{"formula": "monoclinic In2Ga2AsP2Sb", "sg": "P2, monoclinic", "case": "+1% (100) biaxial strain", "xc": "DFT-r2SCAN", "minimum optical phonon frequency ω_min at the Γ point (imaginary modes negative) [cm⁻¹]": 58.69}
{"formula": "monoclinic cesium potassium cobalt selenide (Cs2KCo3Se6)", "sg": "C2/m, monoclinic", "case": "-2.4% (100) biaxial strain", "xc": "DFT-r2SCAN", "minimum optical phonon frequency ω_min at the Γ point (imaginary modes negative) [cm⁻¹]": 58.75}
{"formula": "tetragonal intermetallic PtAg2Cu4", "sg": "I4/mmm, tetragonal", "xc": "DFT-HSE06", "V/N [Å³/atom]": 15.6}
{"formula": "orthorhombic intermetallic VMoIrAu", "sg": "Pmmm, orthorhombic", "case": "same cell size and shape as VMoIrRh", "xc": "DFT-PBEsol", "λ": 0.440, "300 K electron mean free path [nm]": 5.819}
{"formula": "orthorhombic Hg3Zn2Se2Te3", "sg": "Imm2, orthorhombic", "xc": "DFT-HSE06", "calculated smallest direct gap [eV]": 0.346, "hole eff. mass (directional harmonic avg.) [m₀]": 0.089}
{"formula": "tetragonal lanthanum nickel palladium arsenide (LaNiPdAs2)", "sg": "I-4m2, tetragonal", "case": "+1.5% (110) biaxial strain", "xc": "rev-vdW-DF2", "DOS near EF (about ±0.2 eV) [states/eV per atom]": 0.447, "strain energy per atom [meV/atom]": 3.503, "average in-plane normal stress (+ tensile, − compressive) [GPa]": 1.851}
{"formula": "tetragonal ordered W1.5Mo0.5Ru", "sg": "P4/mmm, tetragonal", "case": "same cell size and shape as Nb3MoRu2", "xc": "DFT-r2SCAN", "product of resistivity and electron mean free path along the c direction [10⁻¹⁶ Ω m²]": 11.36}
{"formula": "orthorhombic tin lead silicide (Sn3PbSi2)", "sg": "Imm2, orthorhombic", "case": "+1.2% (100) biaxial strain", "xc": "PET-OMat-S (machine-learned potential)", "minimum optical phonon frequency ω_min at the Γ point (imaginary modes negative) [cm⁻¹]": 33.83}
{"formula": "ZrPdSi", "sg": "Pnma", "xc": "DFT-r2SCAN", "isotropic shear modulus μ (Hill approximation) [GPa]": 97.95, "aggregate Young's modulus Y (VRH) [GPa]": 246.9, "Voigt-Reuss-Hill Poisson ratio ν_VRH": 0.260, "polycrystalline longitudinal sound velocity [km s⁻¹]": 6.305, "transverse wave speed cT in a polycrystalline solid [km s⁻¹]": 3.589, "Debye characteristic temperature from elastic data [K]": 467.2}
{"formula": "Hg2Ge2P3Bi", "sg": "C2", "xc": "PET-MAD-S 1.6 (machine-learned potential)", "formation energy per atom [eV atom⁻¹]": 0.10}
{"formula": "Ag5Sn", "sg": "C2", "xc": "DFT-PBEsol", "minimum optical phonon frequency ω_min at the Γ point (imaginary modes negative) [cm⁻¹]": 69.74}
{"formula": "MnIrPtAu", "sg": "Pmmm", "xc": "DFT (LDA)", "remark": "not the ground state", "formation energy per atom [eV atom⁻¹]": 0.09}
{"formula": "trigonal intermetallic Mo2Zn", "sg": "P-3m1, trigonal", "case": "same cell size and shape as Mo2Al", "xc": "DFT-PBEsol", "DOS near EF (about ±0.2 eV) [states/eV per atom]": 0.372, "avg. Fermi velocity vF [10⁵ m/s]": 5.928, "intraband plasma frequency ωp (isotropic average) [eV]": 5.095, "intraband plasma frequency ωp (E ∥ ab) [eV]": 5.352, "ρ0λ averaged over transport directions [10⁻¹⁶ Ω m²]": 12.76, "bulk resistivity × MFP, basal plane [10⁻¹⁶ Ω m²]": 11.62}
{"formula": "triclinic K6B2AsP3", "sg": "P1, triclinic", "xc": "DFT-r2SCAN", "formation energy per atom [eV atom⁻¹]": -0.54}
{"formula": "orthorhombic BaCu2GeSe4", "sg": "I222, orthorhombic", "case": "-0.75% (001) biaxial strain", "xc": "DFT-r2SCAN", "strain energy per atom [meV/atom]": 0.656, "average in-plane normal stress (+ tensile, − compressive) [GPa]": -0.538}
{"formula": "Pb2CdSnTe4", "sg": "R-3m", "xc": "DFT-r2SCAN", "minimum optical phonon frequency ω_min at the Γ point (imaginary modes negative) [cm⁻¹]": 22.76}
{"formula": "rhombohedral magnesium aluminum gallium oxide (Mg2AlGa3O8)", "sg": "R-3m, rhombohedral", "case": "shear strain of +4.5% between the [11-20] and [1-100] directions", "xc": "DFT-PBEsol", "static relative permittivity": 9.8}
{"formula": "orthorhombic YTeO", "sg": "Cmce, orthorhombic", "xc": "DFT (LDA)", "DOS near EF (about ±0.4 eV) [states/eV per atom]": 0.213}
{"formula": "trigonal NbTaCN", "sg": "P31m, trigonal", "xc": "HSEsol", "calculated E_gap [eV]": 0.00}
{"formula": "tetragonal ordered Ta1.5Nb0.5Re", "sg": "P4/mmm, tetragonal", "xc": "DFT (LDA)", "formation energy per atom [eV atom⁻¹]": -0.30}
{"formula": "RuPtO4", "sg": "Cmmm", "case": "+2.4% biaxial strain in the (001) plane", "xc": "MS1", "calculated E_gap [eV]": 0.00}
{"formula": "AgAuGa2Se4", "sg": "I-4", "xc": "DFT-HSE06", "V/N [Å³/atom]": 24.9}
{"formula": "rhombohedral intermetallic Sr2Rh3Zn", "sg": "R-3m, rhombohedral", "case": "same cell size and shape as La2Rh3Zn", "xc": "DFT-r2SCAN", "electron-phonon resistivity at 300 K [μΩ-cm]": 48.7}
{"formula": "trigonal zirconium carbide (Zr3C2)", "sg": "P-3m1, trigonal", "case": "-0.75% (11-20) biaxial strain", "xc": "DFT-HSE06", "calculated E_gap [eV]": 0.00}
{"formula": "Zr2HfN", "sg": "P63/mmc", "xc": "DFT-r2SCAN", "DOS near EF (about ±0.2 eV) [states/eV per atom]": 0.846}
{"formula": "monoclinic intermetallic Al2Rh", "sg": "C2/m, monoclinic", "xc": "PET-OMat-S (machine-learned potential)", "V/N [Å³/atom]": 14.8}
{"formula": "trigonal gold nickel antimonide (AuNiSb2)", "sg": "P-3m1, trigonal", "xc": "SevenNet-0 (machine-learned potential)", "V/N [Å³/atom]": 21.0}
{"formula": "rhombohedral Y3NO3", "sg": "R-3m, rhombohedral", "xc": "HISS", "calculated E_gap [eV]": 3.89}
{"formula": "monoclinic CaMnTe2O8", "sg": "C2/m, monoclinic", "xc": "DFT-PBEsol", "remark": "doubtful: two programs disagree under PBEsol", "minimum optical phonon frequency ω_min at the Γ point (imaginary modes negative) [cm⁻¹]": 88.28}
{"formula": "cubic ordered ZnTe0.25Se0.75", "sg": "Pm-3m, cubic", "xc": "DFT-r2SCAN", "formation energy per atom [eV atom⁻¹]": -0.41}
{"formula": "tetragonal intermetallic CaZrTiPt2", "sg": "I-4m2, tetragonal", "xc": "DFT-HSE06", "incompressibility [GPa]": 118}
{"formula": "orthorhombic silver tin telluride (AgSn2Te3)", "sg": "Immm, orthorhombic", "xc": "r2SCAN+rVV10", "remark": "doubtful: it includes the strain energy of another functional's geometry", "formation energy per atom [eV atom⁻¹]": -0.22}